DFT results

* Nb8Ir (space group Fmmm, #69): LDA (remark: doubtful: it includes the strain energy of another functional's geometry) ΔEf -0.17 eV per atom